Within r2SCAN, Pd3 Y2 Zn1 (P4/mmm) (remark: doubtful: the k-mesh, or the interpolation on it, may be too coarse) is found to have an a-axis lattice constant of 3.433 angstrom and a c-axis lattice parameter of 9.655 angstrom.